First-principles data

## cubic double perovskite Ba2O6UZn
DFT-HSE06 results
theoretical band gap: 3.6 eV

## Ba3CrInO6 (R-3c), temperature: 1600
PET-OMat, by classical dynamics results
mean linear thermal expansion from 300 K to 1600 K in dynamics under a universal potential: 18.6 10⁻⁶/K

## Bi2La5O12 (C2/m)
DFT-r2SCAN results
net magnetic moment: 0.0 μB/atom

## Al2Si2Sr (P-3m1)
DFT-r2SCAN results
net magnetic moment: 0.0 μB/atom

## S3Sr (Aea2)
HSEsol results
volume: 24 Å³/atom

## FO4PSn (C2/c)
DFT-r2SCAN results
volume: 13 Å³/atom

## ordered MgTe0.25Se0.5S0.25 (P-4m2), nitrogen incorporated on the selenium sublattice (N_Se)
the study of a defect (r2SCAN+rVV10, against HSE06's band edges, with one trapped carrier's self-interaction removed) results
defect's formation energy in mid-gap, under the growth that favours it: 1.11 eV

## As2Hf3Ru3Sn (P-62m)
DFT-r2SCAN results
density: 12.02 g/cm³
energy above competing phases: 106 meV/atom
cohesive energy: 5.96 eV/atom
states at Fermi level: 0.38 per eV per atom

## rock-salt ZnO (Fm-3m), interstitial Au
the study of a defect (r2SCAN, against HSE06's band edges) results
defect's formation energy in mid-gap, under the growth that favours it: 5.65 eV
interstitial's formation energy in mid-gap, from its element: 5.65 eV

## Br3GdI3Li3 (Cm)
r2SCAN+rVV10 results
volume: 30 Å³/atom

## CaCuPd (Imma), (211) slab
DFT-r2SCAN results
surface energy: 1.1 J/m2

## As2BaO8Sn (C2/m)
derived from HSE06, and from the study of self-trapping (r2SCAN, with the carrier's self-interaction removed), with any spin-orbit correction results
theoretical band gap, with any spin-orbit shift, less the depth of the self-trapped hole's level: 2.53 eV

## In2Na2S6Si (Cc), (201) slab
r2SCAN+rVV10 results
remark: perhaps lowered by a distortion
surface energy: 0.5 J/m2

## In2Mg3Sc3 (Pm)
DFT-r2SCAN results
density: 4.09 g/cm³
energy above competing phases: 25 meV/atom
cohesive energy: 3.06 eV/atom
states at Fermi level: 0.61 per eV per atom

## YIn2Sn (P4/mmm)
DFT-r2SCAN results
bulk modulus: 62 GPa

## Al5ScTi2 (I4/mmm), fluorine in an interstitial position (F_i)
DFT-r2SCAN results
binding energy of one added F atom: 2.15 eV
volume that one added F atom takes up: 11.8 Å³
change of the cell's net moment with one F atom added: 0.60 μB

## Cu2HgSnTe4 (I-42m), (001) surface
DFT-r2SCAN results
remark: on (001), next to Cu and Te
barrier to splitting gaseous H2 in r2SCAN: 1.697 eV
energy of H2's fragments side by side in r2SCAN: 1.61 eV
transition-state energy for splitting H2 in r2SCAN: 1.70 eV

## low-temperature Ir2LaSi2
DFT-r2SCAN results
density: 10.91 g/cm³
energy above competing phases: -87 meV/atom
cohesive energy: 6.62 eV/atom
states at Fermi level: 0.31 per eV per atom

## BiCY3 (Pm-3m), (110) slab
DFT-r2SCAN results
surface energy: 1.0 J/m2

## In2GeTe (I-42d)
HSEsol results
theoretical band gap: 0.5 eV

## Ag4Se5Sn (P-1), (01-1) slab
r2SCAN+rVV10 results
surface energy: 0.3 J/m2

## Cr2Rh3 (Cmcm), (510) slab
r2SCAN+rVV10 results
work function: 4.6 eV

## AuLa (Pnma), (102) slab
DFT-r2SCAN results
surface energy: 0.9 J/m2

## Th2S3-type O3Ti2
the study of doping limits (r2SCAN, against HSE06's band edges) results
n-type doping limit below the conduction-band bottom: -0.83 eV
p-type doping limit above the valence-band top: -1.24 eV